First-principles data

r2SCAN gives tetragonal NbAgRb2O4 (space group I-4, No. 82) a shortest Nb–O bond length of 1.86 angstrom, a shortest Ag–O bond length of 2.32 angstrom and a shortest Rb–O bond length of 2.75 angstrom. r2SCAN predicts that tetragonal GaCu5P (space group P4/mmm, No. 123) has a shortest Cu–P bond length of 2.33 angstrom, a shortest Cu–Cu bond length of 2.57 angstrom and a shortest Cu–Ga bond length of 2.57 angstrom. r²SCAN+U predicts that BaFePoO6 (space group C2) has a shortest Fe–O bond length of 1.87 angstrom, a shortest Po–O bond length of 2.00 angstrom and a shortest Ba–O bond length of 2.70 angstrom. r2SCAN gives hexagonal Pb3MnCa5 (space group P6_3/mcm, No. 193) a shortest Ca–Pb bond length of 3.12 angstrom, a shortest Ca–Mn bond length of 3.31 angstrom and a shortest Ca–Ca bond length of 3.46 angstrom. r2SCAN predicts that tetragonal TaHfSi2As2 (space group P4mm, No. 99) has a shortest Si–Si bond length of 2.50 angstrom, a shortest Ta–Si bond length of 2.69 angstrom, a shortest Ta–As bond length of 2.71 angstrom and a shortest Hf–As bond length of 2.72 angstrom. r2SCAN predicts that orthorhombic InAgCu2 (space group Imm2, No. 44) has a shortest Cu–Cu bond length of 2.52 angstrom, a shortest Cu–In bond length of 2.73 angstrom and a shortest Cu–Ag bond length of 2.74 angstrom. r2SCAN predicts that monoclinic FeLa3C4 (space group C2/m, No. 12) has a shortest C–C bond length of 1.34 angstrom, a shortest Fe–C bond length of 1.82 angstrom and a shortest La–C bond length of 2.61 angstrom. r2SCAN predicts that tetragonal ZnMoTiHf (space group P4mm, No. 99) has a shortest Ti–Mo bond length of 2.71 angstrom, a shortest Ti–Zn bond length of 2.78 angstrom and a shortest Hf–Mo bond length of 2.82 angstrom. r²SCAN+U predicts that monoclinic PaNiCa2O6 (space group C2/m, No. 12) has a shortest Ni–O bond length of 1.89 angstrom, a shortest Pa–O bond length of 2.09 angstrom and a shortest Ca–O bond length of 2.34 angstrom. r2SCAN predicts that alpha-V5As3 has a shortest As–As bond length of 2.45 angstrom, a shortest V–V bond length of 2.45 angstrom and a shortest V–As bond length of 2.51 angstrom. r2SCAN predicts that tetragonal Ga4RhSrGe2 (space group P4/mmm, No. 123) has a shortest Ge–Ge bond length of 2.49 angstrom, a shortest Rh–Ga bond length of 2.55 angstrom and a shortest Sr–Ge bond length of 3.29 angstrom. r2SCAN gives monoclinic SnCa2SbO6 (space group P2_1/m, No. 11) a shortest Sn–O bond length of 2.08 angstrom, a shortest Sb–O bond length of 2.09 angstrom and a shortest Ca–O bond length of 2.33 angstrom. r2SCAN gives orthorhombic CuZrSi (space group Pnma, No. 62) a shortest Cu–Si bond length of 2.36 angstrom and a shortest Zr–Si bond length of 2.78 angstrom. r2SCAN gives monoclinic ZnCaTeO5 (space group C2/c, No. 15) a shortest Te–O bond length of 1.89 angstrom, a shortest Zn–O bond length of 1.92 angstrom and a shortest Ca–O bond length of 2.40 angstrom. r2SCAN predicts that tetragonal Al2Fe2YC (space group P4/mmm, No. 123) has a shortest Fe–C bond length of 1.96 angstrom, a shortest Fe–Al bond length of 2.46 angstrom and a shortest Y–C bond length of 2.76 angstrom. r2SCAN predicts that yttrium scandium gallium garnet (Y3Sc2Ga3O12) has a shortest Ga–O bond length of 1.85 angstrom, a shortest Sc–O bond length of 2.09 angstrom and a shortest Y–O bond length of 2.37 angstrom.